Q: What does r²SCAN give for the (100) surface of LiAlS2 (Pna21)?
A: The surface energy is 0.67 J m⁻².

Task: estimate the r²SCAN result for the (123) scheelite-type VLuO₄ surface (I4₁/a, tetragonal).
Answer: surface energy 1.10 J m⁻²

Q: What does r2SCAN+U+rVV10 give for the (10-12) surface of HoCrTeO6 (P-31c)?
A: The surface energy is 1.56 J m⁻².

Task: estimate the r²SCAN result for the (041) Sn₆NiEr₂ surface (Cmmm, orthorhombic) (non-spin-polarized).
Answer: surface energy 0.88 J m⁻²

Task: estimate the r2SCAN+rVV10 result for the (101̄) TlSeS surface (C2, monoclinic).
Answer: surface energy 0.28 J m⁻²

Task: estimate the r²SCAN result for a (011)-oriented surface of VO₂(M1) (P2₁/c, monoclinic).
Answer: surface energy 0.31 J m⁻²

Q: What does r²SCAN give for the (411) surface of Ta5GaSn2 (I4/mcm)?
A: The surface energy is 2.00 J m⁻².

Q: What does r2SCAN+rVV10 give for the (001) LaBa₃O₄ surface (C2/m, monoclinic)?
A: The surface energy is 0.62 J m⁻².

Q: What does r2SCAN+U give for the (132̄) CrZnF₅ surface (C2/c, monoclinic)?
A: The surface energy is 0.71 J m⁻².

Q: What does r²SCAN give for the (201) Zr₂Zn₃O₇ surface (Cmc2₁, orthorhombic)?
A: The surface energy is 1.32 J m⁻².

Q: What does r2SCAN+rVV10 give for the (010) BiSrO₂Br surface (Cmcm, orthorhombic)?
A: The surface energy is 0.46 J m⁻².

Q: What does r²SCAN give for the (118) surface of TiAl2 (I41/amd)?
A: The surface energy is 1.76 J m⁻².

Task: estimate the r²SCAN result for the (210) ullmannite-type IrBiSe surface.
Answer: surface energy 0.97 J m⁻²

Q: What does r²SCAN give for the (110) wurtz-stannite GaCd₂AgS₄ surface?
A: The surface energy is 0.35 J m⁻².

Q: What does r²SCAN give for the (011) surface of SnW2O8 (P2/c)?
A: The surface energy is 0.48 J m⁻².

Q: What does r2SCAN+rVV10 give for the (110) ZnCN₂ surface (I4̄2d, tetragonal)?
A: The surface energy is 0.53 J m⁻².

Q: What does r²SCAN give for the (110) Pd₃Nb₂Se₈ surface (Pbam, orthorhombic)?
A: The surface energy is 0.16 J m⁻².

Q: What does r²SCAN give for the (010) Sr₂P₂S₆ surface (P2₁/c, monoclinic)?
A: The surface energy is 0.38 J m⁻².

Task: estimate the r²SCAN result for the (011) surface of Dy6Ni2Ga (Immm) (no spin).
Answer: surface energy 1.18 J m⁻²

Task: estimate the r²SCAN result for the (110) Ruddlesden-Popper TiSr₂O₄ surface.
Answer: surface energy 1.00 J m⁻²

Task: estimate the r2SCAN+rVV10 result for the (301) Ag₂KSbS₄ surface (I4̄2m, tetragonal) (remark: perhaps lowered by a distortion).
Answer: surface energy 0.38 J m⁻²

Q: What does r²SCAN give for the (130) ZnCd₂S₃ surface (Imm2, orthorhombic)?
A: The surface energy is 0.65 J m⁻².

Q: What does r²SCAN give for the (001) B11 AgTi surface?
A: The surface energy is 0.96 J m⁻².

Q: What does r²SCAN give for the (102) AgCu₅ surface (P4/mmm, tetragonal) (remark: perhaps lowered by a distortion)?
A: The surface energy is 1.47 J m⁻².